Calculated properties

formula	space group	theory	electron-phonon resistivity at 300 K [μΩ-cm]
HfVB4	P6/mmm	DFT-r2SCAN	8.9
Zr<sub>6</sub>ZnBi<sub>2</sub> intermetallic	#189	DFT-r2SCAN	43.5
zirconium tantalum silicide ZrTaSi	#139	DFT-r2SCAN	18.2
Sc<sub>5</sub>GeS<sub>5</sub>	#12	DFT-PBEsol	24.8